Crystal  Symmetry  Case  Method  Result
GeSe  -  sheet, on the lattice of GeS  DFT (PBE)  average nearest-neighbor distance 2.563 Å; geometric thickness (center to center of the outermost atoms) 2.541 Å; mean bond length between the Se site and its 3 nearest neighbours 2.565 Å
GeSn7  P-43m  +1.6% uniaxial strain along [110], other dimensions held  PBEsol+D3(BJ)  average DOS within approximately ±0.2 eV of the Fermi level 0.084 states/eV per atom